1. OH-terminated α-cristobalite SiO2(101) with 4.9 single Si-OH groups per nm², band of the Si-O stretch of OH bonded to Si (mixed with the motion of the slab's own bonds; bend of OH bonded to Si; 5 modes per cell) at the reacting site before the step Ta-O-H* + HfCl4 → Ta-O-HfCl3* + HCl (earlier: TaCl5 binds at O-H and loses Cl as HCl, then H2O replaces the grafted group's Cl with OH, releasing HCl (four times)), 1.6 nm² cell: GGA-PBEsol (remark: such values missed their lab check in r2SCAN+rVV10) harmonic wavenumber (intensity-weighted mean) 930 cm-1